Relaxed structures from a DFT study of Fe on Ga's site at the antiphase boundary on (110) in GaAs (F-43m)

They can include metastable forms and reference structures, such as a clean host or a free molecule. Learned potentials proposed many of the starting structures, and made any amorphous part.

A guest at one site (As108FeGa107, net moment 5 μB), relaxed in r2SCAN:
216
Lattice="0 11.3361 0 -12.0237 0 0 0 0 36.1577" pbc="T T T"
Fe -10.02 2.991 0.962
Ga -6.018 3.002 0.961
Ga -1.999 3.002 0.962
As -12 4.395 0.95
As -8.04 4.395 0.95
As -4.009 4.412 0.95
Ga -10.021 8.663 0.962
Ga -6.014 8.666 0.962
Ga -2.003 8.667 0.962
As -12.022 10.083 0.951
As -8.019 10.082 0.951
As -4.009 10.081 0.951
Ga -12.018 0.163 2.95
Ga -8.022 0.163 2.949
Ga -4.008 0.165 2.946
Ga -8.014 5.825 2.94
Ga -4.008 5.829 2.946
Ga -0.002 5.825 2.94
As -10.02 1.59 2.958
As -6.015 1.578 2.972
As -2.001 1.578 2.972
As -10.02 7.242 2.972
As -6.011 7.246 2.973
As -2.005 7.246 2.973
As -8.017 4.425 4.946
As -4.009 4.426 4.948
As 0.001 4.425 4.946
As -4.009 10.096 4.947
Ga -10.02 3.009 4.968
Ga -6.013 3.016 4.971
Ga -2.004 3.016 4.971
Ga -10.02 8.682 4.971
Ga -6.012 8.683 4.973
Ga -2.006 8.683 4.973
As -8.017 10.092 4.951
As -0.001 10.092 4.951
As -10.02 1.494 6.94
As -6.012 1.496 6.938
As -2.004 1.496 6.938
As -10.02 7.163 6.938
As -6.013 7.163 6.939
As -2.004 7.163 6.939
Ga -8.016 0.043 7.042
Ga -4.008 0.043 7.042
Ga -0.001 0.043 7.042
Ga -8.017 5.709 7.039
Ga -4.009 5.71 7.041
Ga 0 5.709 7.039
Ga -8.017 4.207 8.939
Ga -4.008 4.208 8.939
Ga 0 4.207 8.939
Ga -8.016 9.875 8.94
Ga -4.008 9.876 8.938
Ga 0 9.875 8.94
As -10.02 2.755 9.043
As -6.012 2.755 9.042
As -2.005 2.755 9.042
As -10.02 8.422 9.041
As -6.012 8.423 9.042
As -2.004 8.423 9.042
Ga -10.02 1.235 11.009
Ga -6.012 1.236 11.008
Ga -2.005 1.236 11.008
As -8.016 5.493 11.032
As -4.008 5.493 11.033
As 0 5.493 11.032
Ga -10.02 6.903 11.008
Ga -6.013 6.903 11.008
Ga -2.004 6.904 11.008
As -8.016 11.161 11.033
As -4.008 11.161 11.033
As -0.001 11.161 11.033
As -10.02 2.674 13.009
As -6.012 2.674 13.008
As -2.004 2.674 13.008
Ga -8.016 4.091 13.034
Ga -4.008 4.091 13.034
Ga -0.001 4.091 13.034
As -10.02 8.342 13.008
As -6.012 8.342 13.008
As -2.004 8.342 13.008
Ga -8.016 9.759 13.035
Ga -4.008 9.759 13.034
Ga -0.001 9.759 13.035
Ga -10.02 1.256 15.021
Ga -6.012 1.256 15.02
Ga -2.004 1.256 15.02
As -8.016 5.507 15.032
As -4.008 5.507 15.032
As 0 5.507 15.032
Ga -10.02 6.924 15.02
Ga -6.012 6.924 15.02
Ga -2.004 6.924 15.02
As -8.016 11.175 15.032
As -4.008 11.175 15.032
As 0 11.175 15.032
As -10.02 2.673 17.031
As -6.012 2.673 17.031
As -2.004 2.673 17.031
Ga -8.016 4.09 17.031
Ga -4.008 4.09 17.031
Ga 0 4.09 17.031
As -10.02 8.341 17.031
As -6.012 8.341 17.031
As -2.004 8.341 17.031
Ga -8.016 9.758 17.031
Ga -4.008 9.758 17.031
Ga 0 9.758 17.031
Ga -10.02 1.256 19.041
Ga -6.012 1.256 19.041
Ga -2.004 1.256 19.041
As -8.016 5.507 19.03
As -4.008 5.507 19.03
As 0 5.507 19.03
Ga -10.02 6.924 19.041
Ga -6.012 6.924 19.041
Ga -2.004 6.924 19.041
As -8.016 11.175 19.03
As -4.008 11.175 19.03
As 0 11.175 19.03
Ga -8.016 4.09 21.027
Ga -4.008 4.09 21.027
Ga 0 4.09 21.027
Ga -8.016 9.758 21.027
Ga -4.008 9.758 21.027
Ga 0 9.758 21.027
As -10.02 2.674 21.054
As -6.012 2.674 21.054
As -2.004 2.674 21.054
As -10.02 8.342 21.054
As -6.012 8.342 21.054
As -2.004 8.342 21.054
As -8.016 5.492 23.029
As -4.008 5.492 23.029
As 0 5.492 23.029
As -8.016 11.16 23.029
As -4.008 11.16 23.029
As 0 11.16 23.029
Ga -10.02 1.235 23.054
Ga -6.012 1.235 23.054
Ga -2.004 1.235 23.054
Ga -10.02 6.903 23.054
Ga -6.012 6.903 23.054
Ga -2.004 6.903 23.054
As -10.02 2.755 25.019
As -6.012 2.754 25.019
As -2.004 2.754 25.019
As -10.02 8.423 25.02
As -6.012 8.423 25.019
As -2.004 8.423 25.019
Ga -8.016 4.207 25.123
Ga -4.008 4.207 25.123
Ga 0 4.207 25.123
Ga -8.016 9.875 25.123
Ga -4.008 9.876 25.123
Ga 0 9.875 25.123
Ga -8.016 0.042 27.02
Ga -4.008 0.042 27.02
Ga -0.001 0.042 27.02
Ga -8.016 5.71 27.02
Ga -4.008 5.71 27.02
Ga 0 5.71 27.02
As -10.02 1.495 27.122
As -6.012 1.495 27.123
As -2.004 1.495 27.123
As -10.02 7.163 27.123
As -6.012 7.163 27.122
As -2.004 7.163 27.123
Ga -10.02 3.016 29.088
Ga -6.012 3.015 29.089
Ga -2.004 3.015 29.089
As -8.016 4.426 29.114
As -4.008 4.426 29.114
As 0 4.426 29.114
Ga -10.02 8.682 29.089
Ga -6.012 8.683 29.088
Ga -2.004 8.683 29.089
As -8.016 10.093 29.113
As -4.008 10.093 29.113
As 0 10.093 29.113
Ga -8.016 0.16 31.114
Ga -4.008 0.16 31.114
Ga 0 0.16 31.114
As -10.02 1.575 31.086
As -6.012 1.577 31.089
As -2.004 1.577 31.088
Ga -8.016 5.827 31.117
Ga -4.008 5.828 31.116
Ga 0 5.827 31.118
As -10.02 7.243 31.089
As -6.013 7.244 31.088
As -2.004 7.244 31.088
Ga -10.02 2.989 33.103
Ga -6.013 2.995 33.102
Ga -2.004 2.995 33.101
As -8.018 4.41 33.115
As -4.009 4.411 33.113
As 0.001 4.41 33.115
Ga -10.02 8.661 33.102
Ga -6.012 8.664 33.1
Ga -2.005 8.663 33.1
As -8.017 10.078 33.111
As -4.009 10.081 33.113
As 0 10.078 33.111
Ga -12.017 0.164 35.108
Ga -8.023 0.163 35.108
Ga -4.008 0.164 35.112
As -10.02 1.593 35.129
As -6.015 1.579 35.111
As -2.001 1.579 35.111
Ga -8.014 5.826 35.117
Ga -4.008 5.83 35.111
Ga -0.002 5.826 35.117
As -10.02 7.243 35.112
As -6.011 7.248 35.11
As -2.005 7.248 35.111

A guest at one site (As108FeGa107, net moment 3 μB), relaxed in r2SCAN:
216
Lattice="0 11.3361 0 -12.0237 0 0 0 0 36.1577" pbc="T T T"
Ga -10.024 2.968 0.982
Ga -6.012 2.971 0.966
Ga -2 2.968 0.983
As -8.017 4.384 0.957
As -4.007 4.384 0.957
As 0 4.387 0.959
Ga -10.022 8.642 0.972
Ga -6.012 8.643 0.97
Ga -2.002 8.642 0.972
As -8.017 10.059 0.959
As -4.007 10.059 0.96
As 0 10.062 0.994
Ga -8.015 5.804 2.95
Ga -4.009 5.804 2.95
Ga -8.017 0.143 2.956
Ga -4.007 0.143 2.956
Ga 0 0.127 3.021
As -10.023 1.553 3.004
As -6.012 1.558 2.98
As -2.001 1.553 3.004
Ga 0 5.797 2.96
As -10.017 7.212 2.972
As -6.012 7.224 2.984
As -2.007 7.212 2.972
Ga -10.014 2.981 5.015
Ga -6.012 3.009 4.971
Ga -2.011 2.981 5.015
As -8.018 4.409 4.956
As -4.007 4.41 4.956
As 0 4.392 4.964
Ga -10.018 8.654 4.963
Ga -6.012 8.685 4.971
Ga -2.006 8.654 4.962
As 0 10.033 5.044
As -8.022 10.082 4.957
As -4.002 10.082 4.956
Fe -0.001 0.167 6.922
As -6.013 1.504 6.938
As -10.01 7.139 6.927
As -2.013 7.139 6.927
As -6.012 7.168 6.935
Ga -8.006 0.053 7.038
Ga -4.019 0.054 7.038
As -10.029 1.463 6.997
As -1.996 1.463 6.997
Ga -8 5.704 7.041
Ga -4.023 5.704 7.041
Ga 0 5.699 7.041
Ga -0.001 9.904 8.833
Ga -8.001 4.226 8.947
Ga -4.023 4.226 8.947
Ga 0 4.207 8.942
Ga -8.005 9.886 8.928
Ga -4.019 9.886 8.928
As -6.012 2.759 9.044
As -10.02 8.444 8.993
As -6.012 8.425 9.039
As -2.004 8.444 8.993
As -9.998 2.788 9.051
As -2.026 2.788 9.051
As 0 11.196 10.948
Ga -6.012 1.24 11.003
Ga -10.013 1.265 10.995
Ga -2.01 1.265 10.995
As -8.017 5.525 11.027
As -4.008 5.525 11.027
As 0 5.517 11.021
Ga -10.028 6.934 10.993
Ga -6.012 6.927 11.014
Ga -1.997 6.934 10.993
As -8.02 11.173 11.024
As -4.004 11.172 11.024
As -10.022 2.692 13.002
As -6.012 2.697 12.994
As -2.002 2.692 13.002
Ga -8.021 4.113 13.024
Ga -4.004 4.113 13.025
Ga 0 4.113 13.026
As -10.021 8.368 12.992
As -6.012 8.366 13.009
As -2.003 8.367 12.992
Ga -8.015 9.781 13.028
Ga -4.009 9.781 13.028
Ga 0 9.782 12.98
Ga -10.021 1.276 15.013
Ga -6.012 1.28 15.011
Ga -2.004 1.276 15.013
As -8.018 5.526 15.024
As -4.006 5.527 15.024
As 0 5.525 15.026
Ga -10.023 6.944 15.009
Ga -6.012 6.942 15.016
Ga -2.001 6.944 15.008
As -8.016 11.197 15.026
As -4.008 11.197 15.026
As 0 11.194 14.995
As -10.021 2.687 17.026
As -6.012 2.691 17.024
As -2.003 2.687 17.026
Ga -8.018 4.107 17.023
Ga -4.006 4.107 17.023
Ga 0 4.106 17.026
As -10.02 8.358 17.02
As -6.012 8.356 17.027
As -2.005 8.358 17.02
Ga -8.015 9.776 17.023
Ga -4.01 9.776 17.023
Ga 0 9.774 17.004
Ga -10.021 1.267 19.036
Ga -6.012 1.269 19.035
Ga -2.004 1.267 19.036
As -8.017 5.52 19.024
As -4.007 5.52 19.024
As 0 5.52 19.025
Ga -10.021 6.938 19.033
Ga -6.012 6.936 19.037
Ga -2.004 6.938 19.033
As -8.016 11.187 19.025
As -4.009 11.187 19.025
As 0 11.185 19.013
As -6.012 2.683 21.05
Ga -8.017 4.099 21.022
Ga -4.007 4.099 21.022
Ga 0 4.099 21.023
As -10.02 8.35 21.049
As -2.004 8.35 21.049
Ga -8.016 9.767 21.023
Ga -4.009 9.767 21.023
Ga 0 9.767 21.016
As -10.021 2.681 21.051
As -2.003 2.681 21.051
As -6.012 8.349 21.052
As -8.017 5.496 23.027
As -4.007 5.496 23.027
As 0 5.496 23.027
Ga -10.02 6.908 23.05
Ga -2.004 6.908 23.05
As -8.016 11.164 23.027
As -4.008 11.164 23.027
As 0 11.163 23.024
Ga -10.02 1.239 23.051
Ga -6.012 1.24 23.05
Ga -2.004 1.239 23.051
Ga -6.012 6.907 23.052
As -10.02 2.754 25.02
As -6.012 2.755 25.019
As -2.004 2.754 25.02
As -10.02 8.423 25.019
As -6.012 8.422 25.02
As -2.004 8.423 25.019
Ga -8.017 4.208 25.122
Ga -4.008 4.208 25.122
Ga 0 4.208 25.122
Ga -8.016 9.876 25.122
Ga -4.008 9.876 25.122
Ga 0 9.876 25.121
Ga -8.016 0.038 27.022
Ga -4.008 0.038 27.022
Ga 0 0.038 27.023
Ga -8.017 5.707 27.022
Ga -4.008 5.707 27.022
Ga 0 5.707 27.022
As -10.02 1.491 27.124
As -6.012 1.492 27.123
As -2.004 1.491 27.124
As -10.02 7.161 27.123
As -6.012 7.159 27.123
As -2.004 7.161 27.123
Ga -10.02 3.006 29.094
Ga -6.012 3.007 29.092
Ga -2.004 3.006 29.094
As -8.017 4.418 29.115
As -4.007 4.418 29.115
As 0 4.418 29.115
Ga -10.02 8.676 29.092
Ga -6.012 8.675 29.093
Ga -2.004 8.676 29.092
As -8.016 10.086 29.115
As -4.008 10.086 29.115
As 0 10.087 29.12
Ga -8.016 0.147 31.12
Ga -4.008 0.148 31.12
Ga 0 0.148 31.129
As -10.02 1.564 31.095
As -6.012 1.565 31.091
As -2.004 1.565 31.095
Ga -8.017 5.815 31.121
Ga -4.007 5.815 31.121
Ga 0 5.815 31.12
As -10.021 7.233 31.092
As -6.012 7.232 31.092
As -2.003 7.233 31.092
Ga -10.021 2.978 33.112
Ga -6.012 2.979 33.106
Ga -2.003 2.978 33.112
As -8.017 4.396 33.118
As -4.007 4.396 33.118
As 0 4.396 33.118
Ga -10.021 8.647 33.107
Ga -6.012 8.645 33.108
Ga -2.003 8.647 33.107
As -8.016 10.063 33.117
As -4.008 10.063 33.117
As 0 10.066 33.131
Ga -8.016 0.14 35.118
Ga -4.008 0.139 35.118
Ga 0 0.141 35.14
As -10.02 1.558 35.124
As -6.012 1.557 35.113
As -2.004 1.558 35.124
Ga -8.018 5.809 35.12
Ga -4.006 5.809 35.12
Ga 0 5.81 35.119
As -10.021 7.229 35.116
As -6.012 7.225 35.118
As -2.003 7.229 35.117

A guest at one site (As108FeGa107, net moment 5 μB), relaxed in r2SCAN:
216
Lattice="0 11.3361 0 -12.0237 0 0 0 0 36.1577" pbc="T T T"
Ga -10.018 2.991 0.968
Ga -6.012 2.995 0.962
Ga -2.006 2.991 0.968
As -8.015 4.412 0.95
As -4.009 4.412 0.951
As 0 4.407 0.953
Ga -10.027 8.665 0.961
Ga -6.012 8.667 0.963
Ga -1.997 8.665 0.961
As -8.019 10.08 0.953
As -4.005 10.08 0.953
As 0 10.093 0.981
Ga -8.02 0.167 2.947
Ga -4.004 0.169 2.947
Ga -8.016 5.83 2.946
Ga -4.008 5.831 2.946
Ga 0 5.827 2.947
Fe 0 0.17 2.954
As -10.039 1.563 2.975
As -6.012 1.578 2.973
As -1.985 1.564 2.975
As -10.021 7.245 2.974
As -6.012 7.246 2.974
As -2.003 7.246 2.974
As -8.013 4.429 4.949
As -4.01 4.429 4.948
As 0 4.422 4.946
As -8.019 10.094 4.946
As -4.005 10.095 4.946
As 0 10.101 4.929
Ga -10.015 3.014 4.963
Ga -6.012 3.016 4.971
Ga -2.008 3.015 4.964
Ga -10.024 8.684 4.974
Ga -6.012 8.688 4.971
Ga -1.999 8.684 4.974
As -10.021 1.494 6.935
As -6.012 1.495 6.937
As -2.003 1.494 6.934
As -10.02 7.16 6.94
As -6.012 7.166 6.938
As -2.004 7.16 6.94
Ga -8.017 0.043 7.038
Ga -4.007 0.042 7.038
Ga 0 0.036 7.033
Ga -8.014 5.712 7.042
Ga -4.011 5.711 7.042
Ga 0 5.708 7.039
Ga -8.016 4.207 8.939
Ga -4.007 4.207 8.938
Ga 0 4.206 8.937
Ga -8.015 9.878 8.936
Ga -4.009 9.878 8.936
Ga 0 9.87 8.938
As -10.02 2.754 9.038
As -6.012 2.755 9.04
As -2.004 2.753 9.038
As -10.018 8.422 9.039
As -6.012 8.423 9.042
As -2.006 8.422 9.039
Ga -10.019 1.236 11.006
Ga -6.012 1.236 11.007
Ga -2.005 1.236 11.006
As -8.016 5.493 11.032
As -4.008 5.493 11.031
As 0 5.492 11.031
Ga -10.02 6.904 11.007
Ga -6.012 6.904 11.007
Ga -2.003 6.904 11.008
As -8.016 11.161 11.031
As -4.008 11.161 11.031
As 0 11.162 11.028
As -10.02 2.674 13.006
As -6.012 2.675 13.007
As -2.004 2.674 13.006
Ga -8.016 4.091 13.033
Ga -4.007 4.091 13.033
Ga 0 4.091 13.033
As -10.02 8.343 13.007
As -6.012 8.342 13.007
As -2.004 8.343 13.007
Ga -8.015 9.76 13.033
Ga -4.008 9.759 13.033
Ga 0 9.759 13.032
Ga -10.02 1.256 15.019
Ga -6.012 1.257 15.019
Ga -2.004 1.256 15.019
As -8.016 5.508 15.031
As -4.008 5.508 15.031
As 0 5.508 15.031
Ga -10.02 6.924 15.019
Ga -6.012 6.924 15.019
Ga -2.004 6.924 15.019
As -8.016 11.176 15.031
As -4.008 11.176 15.031
As 0 11.176 15.03
As -10.02 2.673 17.03
As -6.012 2.673 17.03
As -2.004 2.673 17.03
Ga -8.016 4.091 17.03
Ga -4.008 4.091 17.03
Ga 0 4.09 17.03
As -10.02 8.341 17.03
As -6.012 8.341 17.03
As -2.004 8.341 17.03
Ga -8.016 9.759 17.03
Ga -4.008 9.759 17.03
Ga 0 9.759 17.029
Ga -10.02 1.256 19.04
Ga -6.012 1.256 19.04
Ga -2.004 1.256 19.04
As -8.016 5.507 19.029
As -4.008 5.507 19.029
As 0 5.507 19.029
Ga -10.02 6.924 19.04
Ga -6.012 6.924 19.04
Ga -2.004 6.924 19.04
As -8.016 11.175 19.029
As -4.008 11.175 19.029
As 0 11.175 19.028
Ga -8.016 4.09 21.026
Ga -4.008 4.09 21.026
Ga 0 4.09 21.026
Ga -8.016 9.758 21.026
Ga -4.008 9.758 21.026
Ga 0 9.758 21.026
As -10.02 2.673 21.053
As -6.012 2.674 21.053
As -2.004 2.674 21.053
As -10.02 8.342 21.053
As -6.012 8.342 21.053
As -2.004 8.342 21.053
As -8.016 5.492 23.028
As -4.008 5.492 23.028
As 0 5.492 23.028
As -8.016 11.16 23.028
As -4.008 11.16 23.028
As 0 11.16 23.028
Ga -10.02 1.234 23.053
Ga -6.012 1.235 23.053
Ga -2.004 1.234 23.053
Ga -10.02 6.903 23.053
Ga -6.012 6.903 23.053
Ga -2.004 6.903 23.053
As -10.02 2.754 25.019
As -6.012 2.754 25.019
As -2.004 2.754 25.019
As -10.02 8.422 25.019
As -6.012 8.422 25.019
As -2.004 8.422 25.019
Ga -8.016 4.207 25.122
Ga -4.008 4.207 25.122
Ga 0 4.207 25.122
Ga -8.016 9.875 25.122
Ga -4.008 9.875 25.122
Ga 0 9.875 25.122
Ga -8.016 0.041 27.02
Ga -4.008 0.041 27.02
Ga 0 0.041 27.02
Ga -8.016 5.71 27.02
Ga -4.008 5.71 27.02
Ga 0 5.71 27.02
As -10.02 1.494 27.123
As -6.012 1.494 27.123
As -2.004 1.494 27.123
As -10.02 7.163 27.123
As -6.012 7.162 27.122
As -2.004 7.163 27.123
Ga -10.02 3.014 29.089
Ga -6.012 3.014 29.089
Ga -2.004 3.014 29.089
As -8.016 4.424 29.113
As -4.008 4.424 29.113
As 0 4.424 29.113
Ga -10.02 8.682 29.089
Ga -6.012 8.682 29.089
Ga -2.004 8.682 29.089
As -8.016 10.093 29.114
As -4.008 10.093 29.113
As 0 10.093 29.114
Ga -8.016 0.158 31.116
Ga -4.008 0.158 31.116
Ga 0 0.159 31.117
As -10.02 1.575 31.089
As -6.012 1.575 31.089
As -2.004 1.575 31.089
Ga -8.016 5.826 31.115
Ga -4.008 5.826 31.115
Ga 0 5.826 31.116
As -10.02 7.243 31.088
As -6.012 7.243 31.088
As -2.004 7.243 31.088
Ga -10.02 2.992 33.104
Ga -6.012 2.993 33.102
Ga -2.003 2.991 33.104
As -8.016 4.409 33.112
As -4.007 4.409 33.113
As 0 4.409 33.113
Ga -10.02 8.661 33.101
Ga -6.012 8.662 33.1
Ga -2.004 8.661 33.101
As -8.016 10.078 33.113
As -4.008 10.078 33.113
As 0 10.078 33.114
Ga -8.017 0.16 35.112
Ga -4.007 0.159 35.112
Ga 0 0.151 35.121
As -10.022 1.575 35.114
As -6.012 1.576 35.111
As -2.002 1.575 35.114
Ga -8.016 5.829 35.11
Ga -4.008 5.828 35.11
Ga 0 5.826 35.112
As -10.021 7.244 35.11
As -6.012 7.247 35.111
As -2.004 7.244 35.11

A guest at one site (As108FeGa107, net moment 5 μB), relaxed in r2SCAN:
216
Lattice="0 11.3361 0 -12.0237 0 0 0 0 36.1577" pbc="T T T"
Ga -10.02 2.994 0.962
Ga -6.012 2.994 0.962
Ga -2.004 2.995 0.962
As -8.016 4.411 0.95
As -4.008 4.411 0.95
As 0 4.411 0.95
Ga -10.02 8.663 0.962
Ga -6.012 8.663 0.962
Ga -2.004 8.663 0.962
As -8.016 10.079 0.95
As -4.008 10.079 0.95
As 0 10.079 0.95
Ga -8.016 0.16 2.948
Ga -4.008 0.16 2.948
Ga 0 0.16 2.948
Ga -8.016 5.828 2.948
Ga -4.008 5.828 2.948
Ga 0 5.828 2.948
As -10.02 1.577 2.975
As -6.012 1.576 2.975
As -2.004 1.577 2.975
As -10.02 7.245 2.975
As -6.012 7.245 2.974
As -2.004 7.245 2.975
As -8.016 4.426 4.95
As -4.008 4.426 4.95
As -8.016 10.094 4.95
As -4.008 10.094 4.95
As 0 10.094 4.95
Ga -10.02 3.015 4.975
Ga -6.012 3.016 4.974
Ga -2.004 3.015 4.975
As 0 4.426 4.95
Ga -10.02 8.683 4.975
Ga -6.012 8.683 4.974
Ga -2.004 8.683 4.974
As -10.02 1.496 6.941
As -6.012 1.496 6.941
As -2.004 1.496 6.941
As -10.02 7.164 6.941
As -6.012 7.164 6.94
As -2.004 7.164 6.941
Ga -8.016 0.043 7.043
Ga -4.008 0.043 7.043
Ga 0 0.044 7.044
Ga -8.015 5.711 7.044
Ga -4.008 5.711 7.044
Ga 0 5.712 7.044
Ga -8.016 4.209 8.942
Ga -4.008 4.208 8.942
Ga 0 4.207 8.941
Ga -8.016 9.877 8.941
Ga -4.008 9.877 8.941
Ga 0 9.877 8.941
As -10.02 2.755 9.044
As -6.012 2.755 9.044
As -2.004 2.755 9.044
As -10.02 8.424 9.043
As -6.012 8.423 9.044
As -2.004 8.424 9.044
Ga -10.02 1.237 11.013
Ga -6.012 1.236 11.011
Ga -2.003 1.237 11.013
As -8.016 5.493 11.035
As -4.008 5.493 11.035
As 0 5.495 11.032
Ga -10.02 6.904 11.01
Ga -6.012 6.902 11.009
Ga -2.004 6.904 11.01
As -8.017 11.161 11.034
As -4.007 11.161 11.034
As 0 11.162 11.035
As -10.022 2.676 13.013
As -6.012 2.674 13.01
As -2.002 2.676 13.013
Ga -8.017 4.09 13.037
Ga -4.007 4.09 13.037
Ga 0 4.098 13.042
As -10.021 8.344 13.008
As -6.012 8.34 13.01
As -2.004 8.344 13.008
Ga -8.015 9.757 13.035
Ga -4.009 9.758 13.035
Ga 0 9.761 13.038
Ga -10.017 1.258 15.028
Ga -6.012 1.255 15.022
Ga -2.007 1.258 15.028
As -8.018 5.506 15.034
As -4.005 5.506 15.034
Ga -10.025 6.921 15.019
Ga -6.012 6.92 15.022
Ga -1.999 6.921 15.019
As -8.015 11.173 15.032
As -4.009 11.173 15.033
As 0 11.178 15.035
As 0 5.495 15.057
As -10.04 2.686 17.031
As -6.012 2.671 17.031
As -1.984 2.686 17.031
Ga -8.021 4.083 17.03
Ga -4.004 4.083 17.031
Fe 0 4.084 17.03
As -10.021 8.339 17.031
As -6.012 8.338 17.031
As -2.003 8.338 17.031
Ga -8.017 9.755 17.03
Ga -4.007 9.755 17.03
Ga -0.001 9.757 17.03
Ga -10.017 1.257 19.034
Ga -6.012 1.255 19.04
Ga -2.006 1.257 19.034
As -8.019 5.506 19.027
As -4.005 5.506 19.027
As 0 5.494 19.004
Ga -10.026 6.921 19.042
Ga -6.012 6.919 19.039
Ga -1.998 6.921 19.042
As -8.014 11.173 19.028
As -4.009 11.173 19.028
As 0 11.178 19.026
As -10.022 2.675 21.048
As -2.002 2.676 21.048
Ga -8.017 4.09 21.023
Ga -4.007 4.09 21.024
Ga 0 4.098 21.019
Ga -8.015 9.757 21.026
Ga -4.009 9.758 21.026
Ga 0 9.761 21.023
As -6.012 2.674 21.052
As -10.021 8.343 21.053
As -6.012 8.34 21.051
As -2.004 8.344 21.053
Ga -10.02 1.237 23.048
Ga -2.003 1.237 23.048
As -8.016 5.493 23.026
As -4.008 5.492 23.026
As 0 5.495 23.028
As -8.017 11.161 23.027
As -4.007 11.161 23.027
As 0 11.162 23.026
Ga -6.012 1.236 23.05
Ga -10.02 6.904 23.052
Ga -6.012 6.902 23.052
Ga -2.004 6.904 23.051
As -10.02 2.755 25.017
As -6.012 2.755 25.017
As -2.004 2.755 25.017
As -10.02 8.424 25.018
As -6.012 8.423 25.017
As -2.004 8.424 25.018
Ga -8.016 4.209 25.12
Ga -4.008 4.209 25.119
Ga 0 4.207 25.12
Ga -8.016 9.877 25.12
Ga -4.008 9.877 25.12
Ga 0 9.877 25.12
Ga -8.016 0.043 27.017
Ga -4.008 0.043 27.017
Ga 0 0.043 27.017
Ga -8.016 5.71 27.017
Ga -4.008 5.71 27.017
Ga 0 5.712 27.017
As -10.02 1.496 27.12
As -6.012 1.496 27.12
As -2.004 1.496 27.12
As -10.02 7.164 27.12
As -6.012 7.164 27.12
As -2.004 7.164 27.12
Ga -10.02 3.015 29.086
Ga -6.012 3.015 29.086
Ga -2.004 3.015 29.086
As -8.016 4.426 29.111
As -4.008 4.426 29.111
As 0 4.426 29.11
Ga -10.02 8.683 29.086
Ga -6.012 8.683 29.086
Ga -2.004 8.683 29.086
As -8.016 10.094 29.111
As -4.008 10.094 29.111
As 0 10.094 29.111
Ga -8.016 0.16 31.113
Ga -4.008 0.16 31.113
Ga 0 0.16 31.113
As -10.02 1.577 31.086
As -6.012 1.577 31.086
As -2.004 1.577 31.086
Ga -8.016 5.828 31.113
Ga -4.008 5.828 31.113
Ga 0 5.828 31.113
As -10.02 7.245 31.086
As -6.012 7.245 31.086
As -2.004 7.245 31.086
Ga -10.02 2.995 33.099
Ga -6.012 2.994 33.099
Ga -2.004 2.995 33.099
As -8.016 4.411 33.111
As -4.008 4.411 33.111
As 0 4.411 33.11
Ga -10.02 8.663 33.099
Ga -6.012 8.663 33.099
Ga -2.004 8.663 33.099
As -8.016 10.079 33.111
As -4.008 10.079 33.111
As 0 10.079 33.11
Ga -8.016 0.16 35.109
Ga -4.008 0.16 35.109
Ga 0 0.16 35.109
As -10.02 1.578 35.109
As -6.012 1.578 35.109
As -2.004 1.578 35.109
Ga -8.016 5.828 35.109
Ga -4.008 5.828 35.109
Ga 0 5.828 35.109
As -10.02 7.246 35.109
As -6.012 7.246 35.109
As -2.004 7.246 35.109
